Calculated properties

r2SCAN, initial state alone gives MgGeTeO6 (P-31c) (element: O) a mean initial-state EB(O 1s) of 526.68 eV and a site-to-site spread (max − min) of O 1s binding energies in the initial-state approximation of 0.00 eV.

HSE06 gives CdMgS2 (Pna2_1) a calculated direct band gap of 3.34 eV and a calculated Eg (with SOC) of 3.31 eV.

r2SCAN predicts that Zr4BN (Cmmm) has a ρ of 6.19 g/cm3, a ΔE vs. competing phases of 105 meV/atom, a cohesive energy of the solid of 6.48 eV per atom and a density of states at the Fermi energy of 0.71 per eV per atom.

r2SCAN+rVV10 gives Li2RbTe (R3m) a maximum local magnetic moment of 0.07 μB, a spontaneous magnetization of 0.00 T and an absolute DOS spin polarization at EF of 0.00 %.

r2SCAN gives CuSbTe (Pnma) a ρ of 6.08 g/cm3, a ΔE vs. competing phases of -9 meV/atom, a cohesive energy of the solid of 2.98 eV per atom and a density of states at the Fermi energy of 0.03 per eV per atom.

r2SCAN+rVV10 predicts that the (201) surface of Ga3Mo3Ge2As (C2) has an E_surf of 1.8 J m⁻².

derived from a search for surface states (r2SCAN) predicts that GaInZnP4H4 (P-42_1m) has a semilocal Eg(surface)/Eg(bulk) of 100 %.

r2SCAN gives Ga2Zn7Ge3O16 (P2) a V/N of 10 Å³ per atom.

r2SCAN gives the (10-11) surface of NiB4 (R-3m) (no spin) an E_vac − EF of 5.8 eV.

r2SCAN predicts that PbLi2SiO4 (I-42m) has a magnetization M of 0.0 μB per atom.

r2SCAN gives the (0001) surface of Al6Nb3ZrSc4 (P6mm) an E_surf of 1.8 J m⁻².

r2SCAN+rVV10 predicts that Nb4InBi (P4mm) has a V/N of 21 Å³ per atom.

r2SCAN gives Zr3LaC2N2 (R-3m) a formation energy from the elements of -1.4 eV per atom.

r2SCAN gives ZnOHF (Pnma) a formation energy from the elements of -1.8 eV per atom.

r2SCAN predicts that Ir8In7K15O30 (C2/m) has a ρ of 6.93 g/cm3, a ΔE vs. competing phases of 44 meV/atom and a cohesive energy of the solid of 4.28 eV per atom.

r2SCAN predicts that Hf2ScSr2ON4 (R3m) has a shear modulus G of 125 GPa and a Young's modulus (Y) of 302 GPa.